r2SCAN predicts that LaSbAs₂O₈ [I4̄, No. 82] (remark: doubtful: the cell and its end members may not have kept one structure) has a LaAsO₄–SbAsO₄ mixing energy (I41/a endmembers as reference) of 10.06 meV atom⁻¹.